Simulation summary

[r2SCAN+rVV10] SiAs4Te7 (10-14) surface [P-3m1]: surface energy σ = 0.4 J m-2
[r2SCAN] Cs2S3 [Cmc21], (001) surface: surface energy σ = 0.2 J m-2
[r2SCAN] Sn5S6 (101) surface [P-1]: surface energy σ = 0.2 J m-2
[r2SCAN] Ni2Ga (10-11) surface [P63/mmc], spin-restricted: surface energy σ = 2.0 J m-2